Crystal, System, Theory, Remark, Energy of desorption [eV]
"InAs (110) surface, otherwise clean", "reaction C2H5* → C2H5(g) (desorption of a radical) at a surface In atom, a neighbouring As bears nothing, 1.57 nm² cell", r2SCAN+rVV10, not checked against measurements, 0.84